{"formula": "PdF2-type NiF2", "sg": "Pa-3", "case": "spins parallel", "xc": "PBEsol+U", "magnetic moment per atom [μB/atom]": 0.67}
{"formula": "L21 GaCo₂Fe", "case": "external pressure of 6 GPa", "xc": "DFT-r2SCAN", "magnetic moment per atom [μB/atom]": 1.27, "measured": "GaCo2Fe (Fm-3m) at ambient pressure: saturation moment per atom = 1.3 μB (low temperature compared to Tc, SQUID magnetometry)"}